[HSE06+D3(BJ)] 2H-S2W (No. 194), uniaxial strain ∥ [11-20]: +3%: computed band-gap energy = 1.4 eV; vs lab value: unstrained S2W (2H, P63/mmc): band gap = 1.35 eV (bulk)
[PBE0] Al2I6Sn (No. 146): computed band-gap energy = 3.5 eV
[HSE12] Cs2CaTeS (Ima2): computed band-gap energy = 3.2 eV
[HSE] CuPtRuTi (No. 47): computed band-gap energy = 0.0 eV
[optB88-vdW] La2IrCuC (P4/mmm): computed band-gap energy = 0.0 eV
[TPSS] AsBeGeP (No. 24): computed band-gap energy = 0.8 eV
[DFT-LDA] IrNbP (No. 189), in the ZrIrP lattice: computed band-gap energy = 0.0 eV
[DD-r2SCANH] Ga2Se6Zn3 (No. 146), uniaxial strain ∥ [0001]: +1%: computed band-gap energy = 2.6 eV